{"compound": "Li2Ta2TeO9", "space_group": "R3c", "system": "(11-23) surface", "method": "r2SCAN", "surface formation energy [J m⁻²]": 1.34}
{"compound": "Al2Cu2SeTe3(110)", "space_group": "No. 5", "method": "r2SCAN+rVV10", "surface formation energy [J m⁻²]": 0.55}
{"compound": "B2Ca3O6(101)", "space_group": "No. 58", "method": "r2SCAN", "surface formation energy [J m⁻²]": 0.80}
{"compound": "Dy9H11S8(02-21)", "space_group": "No. 166", "method": "r2SCAN+rVV10", "remark": "may be polar", "surface formation energy [J m⁻²]": 1.23}
{"compound": "V2Mo3", "space_group": "R-3m", "system": "(12-35) surface", "method": "r2SCAN", "surface formation energy [J m⁻²]": 3.23}
{"compound": "antiperovskite BInSc3(100)", "method": "r2SCAN", "surface formation energy [J m⁻²]": 1.23}
{"compound": "HfNb4Ti2(02-27)", "space_group": "No. 166", "method": "r2SCAN", "surface formation energy [J m⁻²]": 2.06}
{"compound": "PdPt4S5(001)", "space_group": "No. 131", "method": "r2SCAN", "remark": "may be polar", "surface formation energy [J m⁻²]": 1.21}
{"compound": "InPb3Bi", "space_group": "Cm", "system": "(11-2) surface", "method": "r2SCAN+rVV10", "surface formation energy [J m⁻²]": 0.45}
{"compound": "Ge2In7P7(21-31)", "space_group": "No. 160", "method": "r2SCAN+rVV10", "surface formation energy [J m⁻²]": 0.94}
{"compound": "Ba4O12TiZr3(211)", "space_group": "No. 107", "method": "r2SCAN", "surface formation energy [J m⁻²]": 1.33}
{"compound": "Al3Hf2Ir(21-30)", "space_group": "No. 194", "method": "r2SCAN", "surface formation energy [J m⁻²]": 1.99}
{"compound": "CY(40-1)", "space_group": "No. 12", "method": "r2SCAN+rVV10", "surface formation energy [J m⁻²]": 1.51}
{"compound": "HfO6Ti2(110)", "space_group": "No. 136", "method": "r2SCAN", "surface formation energy [J m⁻²]": 0.74}
{"compound": "Ta5Nb2", "space_group": "P6/mmm", "system": "(0001) surface", "method": "r2SCAN", "surface formation energy [J m⁻²]": 2.50}
{"compound": "HgAl2SnAs4", "space_group": "I-42m", "system": "(103) surface", "method": "r2SCAN", "surface formation energy [J m⁻²]": 0.65}
{"compound": "Al2PbTe4(110)", "space_group": "No. 97", "method": "r2SCAN+rVV10", "surface formation energy [J m⁻²]": 0.27}
{"compound": "Ti3Ru3AsP2", "space_group": "P-62m", "system": "(11-20) surface", "method": "r2SCAN+rVV10", "surface formation energy [J m⁻²]": 2.26}
{"compound": "CdGeLi3P3(001)", "space_group": "No. 9", "method": "r2SCAN", "remark": "may be polar", "surface formation energy [J m⁻²]": 0.70}
{"compound": "B6Nb5Ni2Tc(013)", "space_group": "No. 38", "system": "NSP calculation", "method": "r2SCAN", "surface formation energy [J m⁻²]": 2.95}
{"compound": "AuGaMg(11-21)", "space_group": "No. 189", "method": "r2SCAN+rVV10", "surface formation energy [J m⁻²]": 1.05}
{"compound": "BiCs4Sb3(10-1)", "space_group": "No. 4", "method": "r2SCAN", "surface formation energy [J m⁻²]": 0.14}
{"compound": "Rb3Te(010)", "space_group": "No. 62", "method": "r2SCAN", "surface formation energy [J m⁻²]": 0.12}
{"compound": "BeOsPt7Si3(0001)", "space_group": "No. 160", "method": "r2SCAN", "surface formation energy [J m⁻²]": 1.85}
{"compound": "Zr5N4", "space_group": "I4/m", "system": "(001) surface", "method": "r2SCAN", "surface formation energy [J m⁻²]": 1.55}
{"compound": "AgLiMgSi(221)", "space_group": "No. 216", "method": "r2SCAN+rVV10", "surface formation energy [J m⁻²]": 0.81}
{"compound": "LiNRu8(0001)", "space_group": "No. 156", "method": "r2SCAN", "surface formation energy [J m⁻²]": 1.21}
{"compound": "GaOSc4(010)", "space_group": "No. 63", "method": "r2SCAN", "surface formation energy [J m⁻²]": 1.12}
{"compound": "IPo5Te4(100)", "space_group": "No. 12", "method": "r2SCAN+rVV10", "surface formation energy [J m⁻²]": 0.24}
{"compound": "AlHfTe3", "space_group": "R-3", "system": "(0001) surface", "method": "r2SCAN", "surface formation energy [J m⁻²]": 0.04}
{"compound": "GeO2(100)", "space_group": "No. 60", "method": "r2SCAN", "surface formation energy [J m⁻²]": 1.34}
{"compound": "Cl3NaSn(01-12)", "space_group": "No. 161", "method": "r2SCAN+rVV10", "surface formation energy [J m⁻²]": 0.17}